Calculations on BaCuBi (P-6m2, No. 187) with vdW-DF2 (remark: without LO-TO splitting) yield a highest zone-center phonon frequency of 117 cm⁻¹.